rhombohedral LaPt2Si in R-3m; hybrid DFT (HSE06) (remark: doubtful: it includes the strain energy of another functional's geometry); energy of formation -1.16 eV per atom